Calculated properties

When ZnBeS2 (I-42d) is calculated with DFT-r2SCAN, the shear modulus is 50 GPa and the Young's modulus is 126 GPa.
We ran DFT-r2SCAN on YHf2Zr10C8O8 (C2/m) and found that its shear modulus is 98 GPa and its Young's modulus is 238 GPa.
When Ta2NiOs3Rh2 (P-4m2) is calculated with DFT-r2SCAN, the shear modulus is 152 GPa and the Young's modulus is 393 GPa.
When NiCr2Si2O8 (P21/c) is calculated with r²SCAN+U, the shear modulus is 90 GPa and the Young's modulus is 226 GPa.
When NdAlO3 (R-3c) is calculated with DFT-r2SCAN, the shear modulus is 130 GPa and the Young's modulus is 322 GPa.
We ran DFT-r2SCAN on Ge5Si3 (P-43m) and found that its shear modulus is 62 GPa and its Young's modulus is 147 GPa.
When Ba3ScRuAsO4 (P4/nmm) is calculated with r²SCAN+rVV10, the shear modulus is 47 GPa and the Young's modulus is 120 GPa.
We ran DFT-r2SCAN on TaNbC2 (R-3m) and found that its shear modulus is 224 GPa and its Young's modulus is 547 GPa.
When Ti5Re3OsPd (P4/mmm) is calculated with DFT-r2SCAN, the shear modulus is 95 GPa and the Young's modulus is 250 GPa.
When Ac2MgHfTe6 (P21/c) is calculated with r²SCAN+rVV10, the shear modulus is 22 GPa and the Young's modulus is 58 GPa.
We ran DFT-r2SCAN on Cs2AgVTeS3 (Cc) and found that its shear modulus is 4 GPa and its Young's modulus is 12 GPa.
We ran DFT-r2SCAN on Ca2ZrO4 (Pmc21) and found that its shear modulus is 64 GPa and its Young's modulus is 164 GPa.
When Ga2Ge2O7 (C2/c) is calculated with DFT-r2SCAN, the shear modulus is 55 GPa and the Young's modulus is 141 GPa.
We ran r²SCAN+rVV10 on AgMg3GaTe5 (P21) and found that its shear modulus is 14 GPa and its Young's modulus is 37 GPa.
When PbBi8Sc7Te24 (R3m) is calculated with r²SCAN+rVV10, the shear modulus is 16 GPa and the Young's modulus is 41 GPa.
We ran DFT-r2SCAN on Ru3Ga (C2/m) and found that its shear modulus is 130 GPa and its Young's modulus is 335 GPa.